First-principles data

When Nb2MoAu [Fm-3m] is calculated with DFT-HSE06 (remark: without LO-TO splitting), the highest-frequency Γ mode without LO–TO splitting is 213 cm^-1.
We ran DFT-r2SCAN on Al3PAs2 [#44] (at p = 2 GPa) (remark: without LO-TO splitting) and found that its highest-frequency Γ mode without LO–TO splitting is 437 cm^-1.
When Ba2NCl [#166] is calculated with DFT-PBEsol (remark: without LO-TO splitting), the highest-frequency Γ mode without LO–TO splitting is 360 cm^-1.
When Pb2HgSn2S5 [#166] is calculated with PET-OMat-S (machine-learned potential) (remark: without LO-TO splitting), the highest-frequency Γ mode without LO–TO splitting is 223 cm^-1.
When CsBi2F7 [#65] (+0.75% [001] uniaxial strain) is calculated with DFT-PBEsol (remark: without LO-TO splitting), the highest-frequency Γ mode without LO–TO splitting is 445 cm^-1.
When In5N4As [#44] is calculated with DFT-r2SCAN (remark: without LO-TO splitting), the highest-frequency Γ mode without LO–TO splitting is 552 cm^-1.
We ran vdW-DF2 on CsRbNa2S2 [#99] (remark: without LO-TO splitting) and found that its highest-frequency Γ mode without LO–TO splitting is 211 cm^-1.
We ran PET-OMat-S (machine-learned potential) on Zr2Pt2AlSb [I-42d] (remark: without LO-TO splitting) and found that its highest-frequency Γ mode without LO–TO splitting is 301 cm^-1.
We ran HSE03 on antiperovskite tetramanganese nitride (at p = 12 GPa) (remark: without LO-TO splitting) and found that its highest-frequency Γ mode without LO–TO splitting is 655 cm^-1.
When CaInN [#129] is calculated with DFT-r2SCAN (remark: without LO-TO splitting), the highest-frequency Γ mode without LO–TO splitting is 647 cm^-1.
When kesterite Cu2ZnSiTe4 is calculated with PET-OMat-S (machine-learned potential) (remark: without LO-TO splitting), the highest-frequency Γ mode without LO–TO splitting is 328 cm^-1.
When Cs2SrCaI2Br4 [#139] is calculated with DFT-HSE06 (remark: without LO-TO splitting), the highest-frequency Γ mode without LO–TO splitting is 199 cm^-1.